DFT results

KZn2H5 (space group Pnma) by HSE06 -> theoretical band-gap energy 4.79 eV
Ba₃₅PdO₃₆ (space group Amm2) by r²SCAN -> theoretical band-gap energy 2.12 eV
ordered Rb₀.₅K₀.₅Si (space group P-42c) by HSE06 -> theoretical band-gap energy 1.84 eV
YMg₃N₃ (space group P6₃/mmc) by HSE06 -> theoretical band-gap energy 3.05 eV
LaBiO₄ (space group P2/c) by HSE06 -> theoretical band-gap energy 2.34 eV
Hg₂Mo₃I₈ (space group P-1) by r2SCAN+rVV10 -> theoretical band-gap energy 1.80 eV
Li6Zn6V5SbO24 (space group P1) by PBEsol -> theoretical band-gap energy 3.20 eV
PbNi2V2O8 (space group R-3) by r2SCAN+U -> theoretical band-gap energy 3.04 eV
RbPb₂₆Se₂₆F (space group Cm) by HSEsol -> theoretical band-gap energy 0.74 eV
NaBaZrTaO₆ (space group P4/nmm) by HSE06 -> theoretical band-gap energy 4.32 eV
Zr₃Ni₆Al₂ (space group Im-3m) by r²SCAN -> theoretical band-gap energy 0.00 eV
LuGaO₃ (space group P6₃cm) by HSE06 -> theoretical band-gap energy 4.62 eV
NaYTiNbO6F (space group P4122) by HSE06 -> theoretical band-gap energy 4.54 eV
GdBO₃ (gadolinium borate) (space group R-3c) by HSE06 -> theoretical band-gap energy 6.70 eV
Ca₄As₂Se (space group R-3m) by HSE06 -> theoretical band-gap energy 2.29 eV
Ba₂GaTaO₆ (space group P-3m1) by HSE06 -> theoretical band-gap energy 5.28 eV
TlTaF₈ (space group C2/m) by HSE06 -> theoretical band-gap energy 4.31 eV
CeGd₃O₆ (space group Ia-3) by HSE06 -> theoretical band-gap energy 2.63 eV
Be₂GeSiN₄ (space group I-42m) by r²SCAN -> theoretical band-gap energy 3.86 eV
Mg₆Zn₇InTe₇Se₇ (space group R3) by HSEsol -> theoretical band-gap energy 1.25 eV
Li₂P₂Se₆ (space group C2/m) by r2SCAN+rVV10 -> theoretical band-gap energy 1.23 eV
La₃O₃(O₂)₂ (space group C2/m) by HSE06 -> theoretical band-gap energy 2.21 eV
LaLuB₂O₆ (space group P-1) by HSE06 -> theoretical band-gap energy 6.60 eV
Tl₃₁Bi(P₂O₇)₈ (space group P1) by HSE06 -> theoretical band-gap energy 1.64 eV